Simulation summary

With DFT-r2SCAN, we obtain for CsNaOs2O8 (space group P-3m1, #164) a field gradient Vzz (Os) of 27.0 ×10²¹ V/m², a field gradient's asymmetry (Os) of 0.13, a quadrupole coupling size (Os) of 562 MHz and a highest NQR line (Os) of 282 MHz. With DFT-r2SCAN, we obtain for IrMoO6 (space group P21/c) a field gradient Vzz (Ir) of -0.63 ×10²¹ V/m², a field gradient's asymmetry (Ir) of 0.49, a quadrupole coupling size (Ir) of 12.4 MHz and a highest NQR line (Ir) of 6.43 MHz. With DFT-r2SCAN, we obtain for CaLaIrCu (space group Amm2, #38) a field gradient Vzz (Ir) of -17.2 ×10²¹ V/m², a field gradient's asymmetry (Ir) of 0.92, a quadrupole coupling size (Ir) of 340 MHz and a highest NQR line (Ir) of 193 MHz. Calculations on PdPtIn2 (space group P4/mmm, #123) with DFT-r2SCAN yield a field gradient Vzz (Pt) of 3.35 ×10²¹ V/m² and a field gradient's asymmetry (Pt) of 0.00. With DFT-r2SCAN, we obtain for Y3IrIn3Si2 (space group P-62m, #189) a field gradient Vzz (Ir) of 7.14 ×10²¹ V/m², a field gradient's asymmetry (Ir) of 0.00, a quadrupole coupling size (Ir) of 141 MHz and a highest NQR line (Ir) of 70.5 MHz. With DFT-r2SCAN, we obtain for Y3Mg3IrPtCu (space group P-6, #174) a field gradient Vzz (Ir) of 20.9 ×10²¹ V/m², a field gradient's asymmetry (Ir) of 0.00, a quadrupole coupling size (Ir) of 412 MHz, a highest NQR line (Ir) of 206 MHz, a field gradient Vzz (Pt) of 17.1 ×10²¹ V/m² and a field gradient's asymmetry (Pt) of 0.00. Calculations on AgHgAt2 (space group P-1, #2) with r2SCAN+rVV10 yield a field gradient Vzz (Hg) of -51.5 ×10²¹ V/m², a field gradient's asymmetry (Hg) of 0.06, a quadrupole coupling size (Hg) of 482 MHz and a highest NQR line (Hg) of 241 MHz. With DFT-r2SCAN, we obtain for La2RhAgAu (space group P2_1/m, #11) a field gradient Vzz (Au) of -21.5 ×10²¹ V/m² and a field gradient's asymmetry (Au) of 0.63. Calculations on SrRuIrB2 (space group I-4m2, #119) with DFT-r2SCAN yield a field gradient Vzz (Ir) of 41.2 ×10²¹ V/m², a field gradient's asymmetry (Ir) of 0.00, a quadrupole coupling size (Ir) of 813 MHz and a highest NQR line (Ir) of 406 MHz. Calculations on SrTiIr (space group P4/nmm) with DFT-r2SCAN yield a field gradient Vzz (Ir) of -12.5 ×10²¹ V/m², a field gradient's asymmetry (Ir) of 0.00, a quadrupole coupling size (Ir) of 247 MHz and a highest NQR line (Ir) of 124 MHz. Calculations on Ca8Pd5Au (space group I-4) with DFT-r2SCAN yield a field gradient Vzz (Au) of -9.07 ×10²¹ V/m², a field gradient's asymmetry (Au) of 0.00, a quadrupole coupling size (Au) of 120 MHz and a highest NQR line (Au) of 60.0 MHz. Calculations on GaIrSe3 (space group Pnma, #62) with DFT-r2SCAN yield a field gradient Vzz (Ir) of 8.52 ×10²¹ V/m², a field gradient's asymmetry (Ir) of 0.24, a quadrupole coupling size (Ir) of 168 MHz and a highest NQR line (Ir) of 84.8 MHz.